DFT results

- TaNb6 (I4/mmm): r²SCAN+SOC V/N 18 Å³ per atom
- ZrPdAuIn (F4̄3m), -2% isotropic strain within the (111) plane: GGA-PBEsol V/N 18 Å³ per atom
- Ni2In-type MnNiSi, P = 6 GPa: LDA V/N 10 Å³ per atom
- Sc₂ZrPd (P4/mmm), -0.5% isotropic strain within the (001) plane: r²SCAN V/N 21 Å³ per atom
- NbW₅Mo (Fmm2), +2% isotropic strain within the (010) plane: GGA-PBEsol V/N 16 Å³ per atom
- ordered YP₀.₂As₀.₈ (Immm), +0.8% isotropic strain within the (001) plane: r²SCAN V/N 25 Å³ per atom
- RbBiS2 (R-3m): GGA-PBEsol V/N 28 Å³ per atom
- L12 Cu₃Ag (Pm3̄m): EAM (force field) V/N 14 Å³ per atom